First-principles data

Q: What does r2SCAN give for CaBi2HfO6 [R3] (at 8 GPa)?
A: The strong-absorption onset (α = 10 μm⁻¹) is 3.635 eV, the reflectance at 589 nm is 17.70 %, the refractive index n (λ = 589 nm) is 2.452, the optical constant k at λ = 589 nm is 0.000, the refractive index n (λ = 193 nm) is 2.358 and the optical constant k at λ = 193 nm is 1.575.

Task: estimate the r2SCAN result for Ga2ZnS2TeSe [P1, no. 1] (+1.6% uniaxial deformation along [001]).
Answer: strong-absorption onset (α = 10 μm⁻¹) 2.765 eV, reflectance at 589 nm 25.38 %, refractive index n (λ = 589 nm) 3.030, optical constant k at λ = 589 nm 0.039, refractive index n (λ = 193 nm) 2.176 and optical constant k at λ = 193 nm 2.139

Task: estimate the rev-vdW-DF2 result for NaNCO [Pm, no. 6].
Answer: strong-absorption onset (α = 10 μm⁻¹) 5.049 eV, reflectance at 589 nm 7.895 %, refractive index n (λ = 589 nm) 1.782, optical constant k at λ = 589 nm 0.000, refractive index n (λ = 193 nm) 2.123 and optical constant k at λ = 193 nm 1.702

Task: estimate the RS-DDH result for GaAlCs2C4O12 [P-1, no. 2].
Answer: strong-absorption onset (α = 10 μm⁻¹) 8.925 eV, reflectance at 589 nm 4.675 %, refractive index n (λ = 589 nm) 1.552, optical constant k at λ = 589 nm 0.000, refractive index n (λ = 193 nm) 1.656 and optical constant k at λ = 193 nm 0.000

Q: What does PBEsol give for sodium fluoride (NaF5) [I41/amd, no. 141] (under an applied pressure of 20 GPa)?
A: The strong-absorption onset (α = 10 μm⁻¹) is 1.014 eV, the reflectance at 589 nm is 79.12 %, the refractive index n (λ = 589 nm) is 0.674, the optical constant k at λ = 589 nm is 3.179, the refractive index n (λ = 193 nm) is 0.618 and the optical constant k at λ = 193 nm is 0.147.

Task: estimate the PBEsol0 result for Be4ZnTe5 [I-4m2].
Answer: strong-absorption onset (α = 10 μm⁻¹) 4.577 eV, reflectance at 589 nm 20.00 %, refractive index n (λ = 589 nm) 2.618, optical constant k at λ = 589 nm 0.000, refractive index n (λ = 193 nm) 3.542 and optical constant k at λ = 193 nm 2.998

Q: What does PBEsol give for rhombohedral BiBa2SbO6 (under biaxial strain of +1% in the (0001) plane)?
A: The strong-absorption onset (α = 10 μm⁻¹) is 2.709 eV, the reflectance at 589 nm is 20.29 %, the refractive index n (λ = 589 nm) is 2.639, the optical constant k at λ = 589 nm is 0.000, the refractive index n (λ = 193 nm) is 2.128 and the optical constant k at λ = 193 nm is 1.072.

Task: estimate the HSE06 result for Pb3Cd2S3Se2 [R-3m, no. 166] (fixed Mg2Pb3S3Se2 cell).
Answer: strong-absorption onset (α = 10 μm⁻¹) 2.173 eV, reflectance at 589 nm 41.05 %, refractive index n (λ = 589 nm) 4.543, optical constant k at λ = 589 nm 0.315, refractive index n (λ = 193 nm) 1.127 and optical constant k at λ = 193 nm 1.840